Computed values

crystal; space group; case; theory; remark; result
W(001)/orthorhombic Hf0.5Zr0.5O2/W(001) stack with 6.0 extra O atoms per nm²; -; "O atom (bonded to 1 Hf at 2.05 Å and 2 W at 2.07 to 2.14 Å; 0.1 Å from the defect's centre; 1.4 Å outside the electrode's outer plane that the polarization points away from) at an O vacancy (1.4 Å outside the electrode's outer plane that the polarization points away from) in a stack"; PBEsol ΔSCF on r2SCAN geometries; "atoms' shifts narrowly missed their lab check; one small model of the interface; the stack has a lower, rebuilt form; atoms move off their sites; the defect has rebonded away from its first site; the shift's zero is unsure by a few tenths of an eV"; "O 1s BE shift with respect to the mean pristine orthorhombic Hf0.5Zr0.5O2 line between 3 and 5.5 Å from the metal -0.10 eV; initial-state part of the O 1s shift (relative to the mean line 3 to 5.5 Å from the metal in the orthorhombic Hf0.5Zr0.5O2 without the defect) 0.60 eV; final-state (screening) part of the O 1s shift (relative to the mean line 3 to 5.5 Å from the metal in the orthorhombic Hf0.5Zr0.5O2 without the defect) -0.70 eV"
am-InGaZnO4; -; "O atom (neighbours In at 2.08 Å (which has 5 O), In at 2.12 Å (4 O), In at 2.38 Å (4 O); H at 2.25 Å; 2.16 Å from the defect) at an O vacancy with one H 3.5 Å away (charge -1; as H on metal; the missing O was bonded to 3 In and 1 Ga; the metals nearest to the vacant site are In at 1.6 Å, In at 1.8 Å, In at 2.2 Å, Zn at 3.5 Å and Ga at 3.6 Å)"; r2SCAN ΔSCF; "not checked against measurements; a learned potential made the glass; metals trap two of the electrons, and in HSE06 such forms are almost never as stable as charge +1; without the cell's charged background, about 0.2 eV higher per unit of positive charge"; ΔBE(O 1s) relative to the O mean in the defect-free film -1.23 eV
amorphous phase of In-Ga-Zn-O with 4:1:1 cation stoichiometry; -; "O atom (neighbours Ga at 1.91 Å (which has 3 O), Zn at 2.06 Å (4 O), In at 2.11 Å (5 O), In at 2.34 Å (6 O); 3.21 Å from the defect) at interstitial H (charge -1; as H on metal; nearest metals Ga at 1.6 Å, Zn at 1.8 Å, In at 2.5 Å, Zn at 2.7 Å and Ga at 3.1 Å)"; r2SCAN ΔSCF; "not checked against measurements; a learned potential made the glass; usually not the lowest form at this charge; includes a lasting rearrangement of the glass; without the cell's charged background, about 0.2 eV higher per unit of positive charge"; ΔBE(O 1s) relative to the O mean in the defect-free film 0.35 eV
hydroxylated bixbyite In2O3(111), with 3.4 bridging OH per nm²; -; "O atom (in CH3O; bonded to C, and to 2 In of the surface) of the adsorbed product of the step OH* + MeOH → OMe* + H2O, coverage 0.56 per nm²"; HSE06 ΔSCF on r2SCAN+rVV10 geometries; "not checked against measurements; the product may have lower forms"; O 1s XPS chemical shift referenced to gaseous methanol (O bonded to H and C) -4.06 eV
hydroxylated (0001) surface of hexagonal La2O3 with 10.0 OH groups per nm²; -; "surface O atom (bonded to H and 2 La, and to Al of the adsorbate; donating an H bond to O; 0.2 Å above the adsorbate-free surface's top heavy atom) beside the adsorbed product of the step O-H* + AlEt3 → O-AlEt2* + C2H6, surface coverage 0.83 nm⁻²"; r2SCAN ΔSCF on r2SCAN+rVV10 geometries; "its lab check passed, but had no case like this; one of several forms of this termination; the surface is metastable, as it has a lower form; the substrate's O line converged slowly; the product may have lower forms; a little less sure, as it converged slowly"; "ΔBE(O 1s) vs. the substrate peak 3.00 eV; final-state relaxation term in BE(O 1s) − BE(substrate O 1s) 1.48 eV"
amorphous HfO2 on amorphous In3GaZn2O8; -; "O atom (bonded to 1 Ga at 1.87 Å and 2 In at 2.07 to 2.22 Å; 3.4 Å from the defect's centre; 3.1 Å into the amorphous In3GaZn2O8 from the interface) at an O vacancy with added 2 H (charge +2; 1.3 Å into the amorphous In3GaZn2O8 from the interface) in a stack"; HSE06 ΔSCF; "atoms' shifts narrowly missed their lab check; one small model of the interface"; E_B(O 1s, with defect) − E_B(O 1s, same atom without defect) 0.41 eV
Al2O3-covered Si(001); -; "O atom (bonded to 3 Al at 1.76 to 1.84 Å; 4.5 Å from the defect's centre; 2.4 Å into the amorphous Al2O3 from the interface) at an O vacancy (charge +2; 4.3 Å into the amorphous Al2O3 from the interface) in a stack"; HSE06 ΔSCF; "atoms' shifts narrowly missed their lab check; one small model of the interface; includes a wider rearrangement of the stack; an unsure alignment"; E_B(O 1s, with defect) − E_B(O 1s, same atom without defect) 1.01 eV
amorphous ternary oxide containing gallium and zinc in a mole ratio of 1 to 1; -; "O atom (neighbours Ga at 1.87 Å (which has 4 O), Ga at 1.87 Å (4 O), Zn at 2.04 Å (4 O), Zn at 2.41 Å (4 O); 3.22 Å from the defect) at an O vacancy holding one H (charge -1; as H on metal; the missing O was bonded to 1 Ga and 2 Zn; nearest metals Zn at 1.5 Å, Zn at 2.1 Å, Ga at 2.7 Å, Ga at 2.9 Å and Ga at 3.4 Å)"; LAK ΔSCF on r2SCAN geometries; "not checked against measurements; a learned potential made the glass; metals trap two of the electrons; without the cell's charged background, about 0.2 eV higher per unit of positive charge"; ΔBE(O 1s) relative to the O mean in the defect-free film 0.26 eV
amorphous ternary oxide containing indium and zinc in a mole ratio of 1 to 2; -; O atom (neighbours Zn at 1.98 Å (which has 4 O), Zn at 2.00 Å (5 O), In at 2.21 Å (6 O), In at 2.36 Å (6 O)), quenched, defect-free, sample ID 7; HSE06 ΔSCF on r2SCAN geometries; "not checked against measurements; a learned potential made the glass"; ΔBE(O 1s) relative to the O mean in the defect-free film -0.06 eV
pristine tungsten (110) substrate; -; "O atom (bonded to C and Si, and to W of the surface; one of 2 alike) of intact adsorbed Si(OEt)4, surface coverage 0.88 nm⁻²"; PBEsol ΔSCF on r2SCAN+rVV10 geometries; "not checked against measurements; partly dissociated, with a bond stretched by over 18%; at best metastable, as a reacted form is lower"; core-level O 1s binding-energy shift (relative to O bonded to C and Si in gaseous Si(OEt)4, after adding the adsorbate-free surface's work function) -0.44 eV
hydroxylated monoclinic HfO2(-111) surface (2.3 terminal OH/nm², 2.3 bridging OH/nm²); -; "O atom (in MoO2; bonded to Mo, and to Hf of the surface) of the adsorbed product of the step O-H* + O-MoO2Cl* → (O)2MoO2* + HCl (earlier: MoO2Cl2 binds at O-H and loses Cl as HCl), surface coverage 0.76 nm⁻²"; HSE06 ΔSCF on r2SCAN+rVV10 geometries; "not checked against measurements; the product may have lower forms"; O 1s core-electron binding energy shift (ΔCEBE) relative to O bound to Mo in an isolated MoO2Cl2 molecule -3.16 eV
β-Si3N4 (0001) covered by 6.0 F and 6.0 NH per square nanometre; -; "O atom (bonded to C and Al; accepting an H bond from N) of intact adsorbed AlMe2(OiPr), surface coverage 0.67 nm⁻²"; r2SCAN ΔSCF on r2SCAN+rVV10 geometries; "not checked against measurements; at best metastable, as a reacted form is lower"; "O 1s binding energy shift relative to O bonded to C and Al in gas-phase AlMe2(OiPr) -1.00 eV; initial-state part of the O 1s shift (relative to O bonded to C and Al in gaseous AlMe2(OiPr)) -0.10 eV; final-state (screening) part of the O 1s shift (relative to O bonded to C and Al in gaseous AlMe2(OiPr)) -0.90 eV"
ZrO2 on Al2O3 (both amorphous); -; "O atom (bonded to 3 Zr at 2.04 to 2.21 Å; 2.0 Å from the defect's centre; 1.0 Å into the amorphous ZrO2 from the interface) at an O vacancy (charge +1; spin moment 1 μB; 1.8 Å into the amorphous ZrO2 from the interface) in a stack"; HSE06 ΔSCF; "atoms' shifts narrowly missed their lab check; one small model of the interface; the mean of any spin-split line"; ΔE_B(O 1s) referenced to the average line position inside the a-ZrO2 layer without the defect 0.50 eV
Al2O3 on InGaZnO4 (both amorphous); -; "O atom (bonded to 2 Ga at 1.83 to 1.87 Å and 1 Zn at 2.04 Å; 2.1 Å from the defect's centre; 2.2 Å into the amorphous InGaZnO4 from the interface) at an O vacancy (charge +2; 3.9 Å into the amorphous InGaZnO4 from the interface) in a stack"; r2SCAN ΔSCF on HSE06 geometries; "atoms' shifts narrowly missed their lab check; one small model of the interface; includes a wider rearrangement of the stack; an unsure alignment"; E_B(O 1s, with defect) − E_B(O 1s, same atom without defect) 0.91 eV
amorphous ternary oxide containing indium and gallium in a mole ratio of 1 to 1; -; hydroxyl's O at interstitial H (charge +1); LAK ΔSCF on r2SCAN geometries; "a learned potential made the glass; without the cell's charged background, about 0.2 eV higher per unit of positive charge; some sites include a lasting rearrangement of the glass"; "O 1s BE shift vs. the defect-free film's O mean (average of 32 sites) 1.49 eV; O 1s BE shift vs. the defect-free film's O mean (lowest of 32 sites) 0.66 eV; highest O 1s core-level shift among 32 sites, relative to the mean O 1s binding energy of the defect-free film 2.25 eV; mean shift in O 1s core-electron binding energy (ΔCEBE) across the 5 sites whose first coordination shell is 2 In, measured from the O average in the defect-free film 1.22 eV; mean O 1s binding-energy shift of the 9 sites coordinated by 2 In and 1 Ga, referenced to the mean for O in the defect-free film 1.54 eV; mean shift in O 1s core-electron binding energy (ΔCEBE) across the 5 sites whose first coordination shell is 3 In, measured from the O average in the defect-free film 1.61 eV"
alpha-Al2O3; R-3c, No. 167; Zr_Al–Mg_Al complex, charge 0, atom: O with 2 Al at 1.81 to 1.91 Å, 1 Zr at 1.95 Å and 1 Mg at 2.13 Å, 2.0 Å from the defect; r2SCAN ΔSCF; such values missed their lab check; "O 1s core-level binding energy shift from the defect-free crystal -0.09 eV; O 1s BE shift due to initial-state effects, relative to the perfect lattice 0.17 eV; screening contribution to the O 1s binding-energy shift with respect to the pristine crystal -0.26 eV"
hydroxylated wz-ZnO(0001) (5.6 μ-OH nm⁻²); -; "O atom (in HOZn; bonded to H and Zn, and to Zn of the surface) of the adsorbed product of the step O-ZnMe* + H2O → O-Zn(OH)* + CH4 (earlier: ZnMe2 binds at O-H and loses Me as CH4), surface coverage 0.92 nm⁻²"; HSE06 ΔSCF on r2SCAN+rVV10 geometries; "not checked against measurements; the slab has an unscreened polarization field; the product may have lower forms"; O 1s chemical shift referenced to the oxygen atom bonded to 2 H in the free H2O molecule -5.21 eV
amorphous ternary oxide containing indium and zinc in a mole ratio of 1 to 3; -; O atom (neighbours Zn at 2.02 Å (which has 4 O), Zn at 2.03 Å (4 O), In at 2.20 Å (5 O), In at 2.24 Å (6 O)), quenched, defect-free, sample ID 6; LAK ΔSCF on r2SCAN geometries; "not checked against measurements; a learned potential made the glass"; ΔBE(O 1s) relative to the O mean in the defect-free film -0.13 eV
Si(100)-(2×1), with one H on each dimer atom; -; "O atom (in NO; bonded to N) of reacted NO (inserted into a surface Si-Si bond), coverage 0.85 per nm²"; PBEsol ΔSCF on r2SCAN+rVV10 geometries; "not checked against measurements; other products may be lower; less sure, as electrons probably drifted into a level that the hole pulls down; about the mean of a spin-split line"; O 1s chemical shift referenced to the oxygen atom bonded to 2 H in the free H2O molecule -5.07 eV
m-HfO2(001) on a-SiO2; -; "O atom (bonded to 1 H at 0.96 Å and 2 Hf at 2.12 to 2.16 Å; bonded to the added H; 0.2 Å into the monoclinic HfO2 from the interface) at an O vacancy with added 2 H (charge +4; 0.1 Å into the amorphous SiO2 from the interface) in a stack"; PBEsol ΔSCF on HSE06 geometries; "atoms' shifts narrowly missed their lab check; one small model of the interface; the passivant doesn't stay bonded at the defect"; "ΔE_B(O 1s) relative to the average inside defect-free monoclinic HfO2 3.05 eV; O 1s ΔBE, initial-state part (ref. mean line inside defect-free m-HfO2) 2.03 eV; screening part of the O 1s XPS chemical shift, measured from the mean line position within the monoclinic HfO2 with the defect absent 1.02 eV"
amorphous phase of In-Ga-Zn-O with 10:1:1 cation stoichiometry; -; "O atom (of a hydroxyl; neighbours Zn at 2.14 Å (which has 4 O), In at 2.24 Å (6 O), In at 2.38 Å (6 O); H at 0.988 Å; 0.99 Å from the defect) at interstitial H (charge -1; as a hydroxyl; nearest metals In at 2.6 Å, In at 2.6 Å, In at 2.8 Å, In at 2.9 Å and Zn at 2.9 Å)"; LAK ΔSCF on r2SCAN geometries; "a learned potential made the glass; metals trap two of the electrons, and in HSE06 such forms are almost never as stable as charge +1; includes a lasting rearrangement of the glass; without the cell's charged background, about 0.2 eV higher per unit of positive charge"; ΔBE(O 1s) relative to the O mean in the defect-free film 1.27 eV
Hf0.5Zr0.5O2 on SiO2 (both amorphous); -; "O atom (bonded to 1 H at 0.97 Å and 3 Hf at 2.15 to 2.35 Å; bonded to the added H; 4.4 Å into the amorphous Hf0.5Zr0.5O2 from the interface) at interstitial H (charge +1; 4.6 Å into the amorphous Hf0.5Zr0.5O2 from the interface) in a stack"; PBEsol ΔSCF on HSE06 geometries; "atoms' shifts narrowly missed their lab check; one small model of the interface"; "E_B(O 1s, with defect) − E_B(O 1s, same atom without defect) 2.34 eV; initial-state O 1s binding energy shift relative to the same atom in the defect-free structure 1.63 eV; screening part of the defect-induced O 1s core-level shift (same atom, with vs. without the defect) 0.71 eV"
amorphous phase of In-Ga-Zn-O with 5:1:3 cation stoichiometry; -; O atom (of those within 4 Å) whose 1s level changes most at an O vacancy (charge +2); r2SCAN ΔSCF; "not checked against measurements; a learned potential made the glass; without the cell's charged background, about 0.2 eV higher per unit of positive charge; some sites aren't minima in HSE06; some sites include a lasting rearrangement of the glass"; "O 1s BE shift vs. the defect-free film's O mean (average of 27 sites) 0.20 eV; O 1s BE shift vs. the defect-free film's O mean (lowest of 27 sites) -0.75 eV; highest O 1s core-level shift among 27 sites, relative to the mean O 1s binding energy of the defect-free film 1.04 eV; mean O 1s binding-energy shift of the 6 sites coordinated by 2 In and 2 Zn, referenced to the mean for O in the defect-free film 0.43 eV; mean O 1s binding-energy shift of the 5 sites coordinated by 3 In and 1 Zn, referenced to the mean for O in the defect-free film 0.38 eV"
amorphous ternary oxide containing gallium and zinc in a mole ratio of 1 to 2; -; "O atom (neighbours Zn at 1.87 Å (which has 4 O), Zn at 1.88 Å (4 O), Zn at 1.93 Å (4 O); 2.84 Å from the defect) at an O vacancy with one H 3.9 Å away (charge -1; as H on metal; the missing O was bonded to 4 Zn; the metals nearest to the vacant site are Zn at 1.6 Å, Zn at 1.8 Å, Zn at 1.9 Å, Zn at 2.1 Å and Zn at 2.9 Å)"; r2SCAN ΔSCF; "not checked against measurements; a learned potential made the glass; it may ionize in a larger cell; metals trap two of the electrons, and in HSE06 such forms are almost never as stable as charge +1; without the cell's charged background, about 0.2 eV higher per unit of positive charge"; ΔBE(O 1s) relative to the O mean in the defect-free film -0.80 eV